r2SCAN meta-GGA predicts that the Dy2Ni2Cu(011) surface (Immm) (no spin) has a WF of 2.9 eV. r2SCAN+rVV10 gives the Ca7Ga3N2(100) surface (Cmmm) a WF of 2.8 eV. r2SCAN+rVV10 predicts that the In2Te(0001) surface (P-3m1) has a WF of 5.3 eV. r2SCAN meta-GGA gives the Nb2Mo(211) surface (I4/mmm) a WF of 3.8 eV. r2SCAN meta-GGA gives the Zr6ON(10-11) surface (R-3) a WF of 3.4 eV. r2SCAN meta-GGA predicts that the Ti3Rh2Cd3(10-10) surface (P-62m) has a WF of 4.2 eV. r2SCAN meta-GGA predicts that the (131) surface of Sc6Sb5Se (C2/m) has a WF of 4.0 eV. r2SCAN meta-GGA predicts that the CaLaAuSi3(110) surface (Fmmm) has a WF of 3.4 eV. r2SCAN meta-GGA gives the Nb3Te(211) surface (Pm-3n) a WF of 3.7 eV. r2SCAN+rVV10 predicts that the (100) surface of MgRuGe (Pnma) has a WF of 3.4 eV. r2SCAN meta-GGA predicts that the (10-11) surface of hR24-WB3 (R-3m) has a WF of 6.0 eV. r2SCAN meta-GGA predicts that the La3Ni2Ga2(111) surface (Pbcm) (no spin) has a WF of 2.7 eV. r2SCAN meta-GGA gives the UCoAs2(103) surface (P4/nmm) a WF of 4.1 eV. r2SCAN meta-GGA gives the HfRu3B(221) surface (Pm-3m) a WF of 4.5 eV. DFT (PBEsol) gives the (301) surface of SrTi7Ta8C16 (P-1) a WF of 3.5 eV. r2SCAN meta-GGA gives the LaNi3Ge2(101) surface (Imma) (no spin) a WF of 3.7 eV.